DFT results

KNdTe₂(10-11) covered by GaSb(110); r2SCAN+rVV10 with HSE06 band edges (remark: 4f levels left out); valence offset (film less substrate): 1.27 eV; conduction offset (film less substrate): 0.299 eV
Ba₃V₂O₈(01-12) covered by SnO(001); r2SCAN+rVV10 with HSE06 band edges; valence offset (film less substrate): 3.19 eV; conduction offset (film less substrate): -1.91 eV
hexagonal CdSe(10-10) covered by Y₂Ge₂O₇(100); r2SCAN+rVV10 with HSE06 band edges; valence offset (film less substrate): -3.17 eV; conduction offset (film less substrate): 1.20 eV
Mg₂V₂O₇(001) covered by GdTaO₄(010); r2SCAN+rVV10 with HSE06 band edges (remark: 4f levels left out); valence offset (film less substrate): -0.0547 eV; conduction offset (film less substrate): 1.33 eV
P4/nmm Bi2OS2(001) on I4/mmm Sr2TiO4(001); r2SCAN+rVV10 with HSE06 band edges; valence offset (film less substrate): 1.19 eV; conduction offset (film less substrate): -1.41 eV
I-42m Ag2BaGeS4(001) on Pmn21 Ag3PS4(100); r2SCAN+rVV10 with HSE06 band edges; valence offset (film less substrate): 0.496 eV; conduction offset (film less substrate): -0.174 eV
R-3m CsICl2(10-11) on P42/mnm SnO2(100); r2SCAN+rVV10 with HSE06 band edges; valence offset (film less substrate): 1.92 eV; conduction offset (film less substrate): 2.27 eV
Pnma Sn2S3(001) on P42/mnm SnO2(110); r2SCAN+rVV10 with HSE06 band edges; valence offset (film less substrate): 2.71 eV; conduction offset (film less substrate): 1.08 eV
BaSnO₃(100) covered by SrHCl(001), fit 2; r2SCAN+rVV10 with HSE06 band edges; valence offset (film less substrate): -0.0948 eV; conduction offset (film less substrate): 2.36 eV
Na₃P(0001) covered by Ag₂BaS₂(0001); r2SCAN+rVV10 with HSE06 band edges; valence offset (film less substrate): -0.449 eV; conduction offset (film less substrate): 0.380 eV
AgScO₂(11-20) covered by ZnSiO₃(110); r2SCAN+rVV10 with HSE06 band edges; valence offset (film less substrate): -2.47 eV; conduction offset (film less substrate): -0.446 eV
MgTi₂O₅(110) covered by monoclinic HfZrO₄(001) [ferroelectric hafnia (100)]; r2SCAN+rVV10 with HSE06 band edges; valence offset (film less substrate): 0.0445 eV; conduction offset (film less substrate): 1.31 eV
P63/mmc AgCoO2(10-10) on Pm-3m BaSnO3(110); r2SCAN+rVV10 with HSE06 band edges; valence offset (film less substrate): 1.40 eV; conduction offset (film less substrate): 1.61 eV
P-4m2 CdZnTe2(100) [zincblende (110)] on P4mm BaTiO3(110), fit 2; r2SCAN+rVV10 with HSE06 band edges; valence offset (film less substrate): 2.28 eV; conduction offset (film less substrate): 0.525 eV
MoSe₂(0001) covered by RbHoO₂(0001); r2SCAN+rVV10 with HSE06 band edges (remark: 4f levels left out); valence offset (film less substrate): 0.480 eV; conduction offset (film less substrate): 4.14 eV
Cu₂O(111) covered by InF₃(01-12); r2SCAN+rVV10 with HSE06 band edges; valence offset (film less substrate): -4.87 eV; conduction offset (film less substrate): -0.385 eV
YBO₃(100) covered by InGaSb₂(100) [zincblende (110)]; r2SCAN+rVV10 with HSE06 band edges; valence offset (film less substrate): 4.07 eV; conduction offset (film less substrate): -2.94 eV
Ge(111) covered by Ar(111), fit 3; r2SCAN+rVV10 with HSE06 band edges; valence offset (film less substrate): -6.38 eV; conduction offset (film less substrate): 3.36 eV
Pa-3 PtP2(100) on Pm-3m BaSnO3(100); r2SCAN+rVV10 with HSE06 band edges; valence offset (film less substrate): 2.24 eV; conduction offset (film less substrate): 1.42 eV
ZnWO₄(010) covered by HfGeO₄(001); r2SCAN+rVV10 with HSE06 band edges; valence offset (film less substrate): 0.103 eV; conduction offset (film less substrate): 2.00 eV
P63/mmc BaAgP(10-10) on Pm-3m BaSnO3(100); r2SCAN+rVV10 with HSE06 band edges; valence offset (film less substrate): 3.11 eV; conduction offset (film less substrate): 1.26 eV
InP(110) covered by SrBi₂O₄(100); r2SCAN+rVV10 with HSE06 band edges; valence offset (film less substrate): -1.75 eV; conduction offset (film less substrate): 0.406 eV
F-43m CdS(110) on Fd-3m Lu2Ti2O7(110); r2SCAN+rVV10 with HSE06 band edges; valence offset (film less substrate): 1.21 eV; conduction offset (film less substrate): -0.955 eV
Sc₂O₃(110) covered by GaF₃(10-14); r2SCAN+rVV10 with HSE06 band edges; valence offset (film less substrate): -2.79 eV; conduction offset (film less substrate): -0.710 eV
P3121 BaZnO2(10-10) on Fm-3m Rb2PtCl6(111); r2SCAN+rVV10 with HSE06 band edges; valence offset (film less substrate): 1.39 eV; conduction offset (film less substrate): 2.36 eV
BaSnO₃(100) covered by SrCl₂(110), fit 3; r2SCAN+rVV10 with HSE06 band edges; valence offset (film less substrate): -0.000773 eV; conduction offset (film less substrate): 4.06 eV
P-3m1 CaMg2Bi2(0001) on Pm-3m BaSnO3(100), fit 2; r2SCAN+rVV10 with HSE06 band edges; valence offset (film less substrate): 3.60 eV; conduction offset (film less substrate): 1.59 eV
tetragonal BaTiO₃(100) covered by TbN(100); r2SCAN+rVV10 with HSE06 band edges (remark: 4f levels left out); valence offset (film less substrate): 1.49 eV; conduction offset (film less substrate): -1.06 eV
TiO₂(100) [P4₂/mnm] covered by La₂O₂S(01-11); r2SCAN+rVV10 with HSE06 band edges; valence offset (film less substrate): 1.67 eV; conduction offset (film less substrate): 2.38 eV
MoSe₂(0001) covered by SnS₂(0001); r2SCAN+rVV10 with HSE06 band edges; valence offset (film less substrate): -1.74 eV; conduction offset (film less substrate): -0.855 eV
AgCoO₂(0001) covered by trigonal Si₃N₄(10-10), fit 2; r2SCAN+rVV10 with HSE06 band edges; valence offset (film less substrate): -0.0574 eV; conduction offset (film less substrate): 3.29 eV
P-3m1 Rb2PtC2(10-10) on Fm-3m KF(100); r2SCAN+rVV10 with HSE06 band edges; valence offset (film less substrate): 5.37 eV; conduction offset (film less substrate): -1.54 eV